Calculated properties

[r2SCAN meta-GGA] AlCrO3(AsO4) (space group P-1, No. 2), no spin: ΔHf = -1.97 eV per atom
[r2SCAN meta-GGA] GeWO4 (space group I41/a, No. 88): bulk modulus B = 272 GPa
[r2SCAN with spin-orbit coupling] half-Heusler ScPdSb: r2SCAN overall share of conduction-band-edge spins along a single axis = 33 %, valley splitting at the valence band maximum (r2SCAN) = 0.000 meV
[r2SCAN meta-GGA] MnBO3 (space group R-3, No. 148) (remark: the magnetic order is undecided): largest atomic magnetic moment = 4.16 μ_B, volume magnetization μ0M = 0.26 T, min(E_non-FM) − EFM = -2 meV per magnetic atom
[r2SCAN meta-GGA] perovskite YGaO3, no spin: calculated band-gap energy = 4.81 eV
[r2SCAN meta-GGA] WMn2Co4Ga (space group P4/mmm, No. 123): atomic volume = 12.2 Å³ per atom
[r2SCAN meta-GGA] MgPd2Al (space group Fm-3m), no spin: calculated band-gap energy = 0.00 eV
[HSE06 hybrid DFT] Sr2FeSbO6 (space group C2/m): net magnetization = 0.00 μB/atom
[r2SCAN+rVV10] cubic K2LiAlF6: ΔHf = -3.54 eV per atom
[r2SCAN meta-GGA] YbPo2 (space group I4/mcm, No. 140): ΔHf = -0.98 eV per atom
[HSEsol] RbInSe2 (space group I4/mcm, No. 140): calculated smallest valence-to-conduction band separation at the same k-point = 2.66 eV, crystal density = 5.02 g/cm^3, energy relative to competing phases = 17 meV/atom
[r2SCAN meta-GGA] RuNbO4 (space group I41md): atomic volume = 11.2 Å³ per atom
[r2SCAN meta-GGA] CeNi2Al3 (space group P6/mmm, No. 191): atomic volume = 16.1 Å³ per atom
[r2SCAN meta-GGA] Ba3Sc4O9 (space group I4/mmm, No. 139): bulk modulus B = 92 GPa
[r2SCAN+U] Mn7O8(AsO4) (space group F-43m, No. 216): atomic volume = 11.0 Å³ per atom
[PBEsol, harmonic] SrRh2Cu3 (space group P6/mmm, No. 191), element: Sr: PBEsol frequency of the lowest zone-center optical mode (imaginary given as negative) = 74 cm^-1, ω_max(Γ) (PBEsol, no NAC) = 278 cm^-1, lowest cell-doubling zone-boundary phonon frequency from PBEsol (imaginary frequencies given as negative) = 46 cm^-1, most negative phonon frequency (PBEsol, 0 if no imaginary modes) = 0 cm^-1, maximum phonon frequency (PBEsol) = 293 cm^-1, PBEsol mean phonon frequency ⟨ω⟩ = 155 cm^-1
[r2SCAN+rVV10] PbS2O7 (space group P-1): ΔHf = -1.45 eV per atom
[HSE06 hybrid DFT] MnFeScO4 (space group Imma): largest atomic magnetic moment = 4.04 μ_B, volume magnetization μ0M = 0.00 T, min(E_non-FM) − EFM = -120 meV per magnetic atom
[HSE06 hybrid DFT] LiClO4 (space group Cmcm, No. 63): calculated smallest valence-to-conduction band separation at the same k-point = 7.98 eV
[r2SCAN+U] Na2Cr2TiO6 (space group Cm, No. 8): largest atomic magnetic moment = 2.38 μ_B, volume magnetization μ0M = 0.00 T, min(E_non-FM) − EFM = -19 meV per magnetic atom
[G0W0@r2SCAN] RbNaO (space group P4/nmm, No. 129): offset of the lowest direct bandgap above the fundamental bandgap in one-shot GW before excitonic corrections = 0.13 eV
[r2SCAN meta-GGA] SrCeF6 (space group Fm-3m, No. 225): crystal density = 2.95 g/cm^3, energy of cohesion = 5.41 eV per atom
[r2SCAN meta-GGA] NiCuBe2 (space group Fm-3m, No. 225): atomic volume = 9.1 Å³ per atom
[HSE06 hybrid DFT] RbLuO2 (space group R-3m, No. 166): calculated smallest valence-to-conduction band separation at the same k-point = 5.12 eV, crystal density = 7.41 g/cm^3 [experimental value: density 7.6 g/cm³]
[r2SCAN meta-GGA] Mg2P2Se6 (space group R-3, No. 148): crystal density = 3.86 g/cm^3, energy relative to competing phases = -97 meV/atom, energy of cohesion = 3.27 eV per atom
[r2SCAN+rVV10] Pr2AlSb4 (space group P-4m2, No. 115): ΔHf = -0.85 eV per atom
[HSE06 hybrid DFT] K2Cu2GeS4 (space group C222, No. 21): ΔHf = -0.75 eV per atom
[r2SCAN+rVV10] Mg3SbAs (space group P21/m): crystal density = 3.82 g/cm^3, energy relative to competing phases = 30 meV/atom, energy of cohesion = 2.87 eV per atom
[r2SCAN meta-GGA] CsFeVSe4 (space group I-4, No. 82): largest atomic magnetic moment = 3.29 μ_B, volume magnetization μ0M = 0.00 T, min(E_non-FM) − EFM = -11 meV per magnetic atom
[r2SCAN+rVV10] TaOF3 (space group I4/m): net magnetization = 0.00 μB/atom
[constrained RPA (on r2SCAN's bands without spin)] VMoO5 (space group P4/n), bands: r2scan: U_cRPA (frontier d bands) = 2.0 eV, cRPA U/W ratio of the frontier d bands = 2.37, interionic electron-transfer cost normalised to the hopping-induced spread of the orbitals = 2.31
[r2SCAN meta-GGA] Ra7Rh2O11 (space group I4/mmm, No. 139): atomic volume = 18.4 Å³ per atom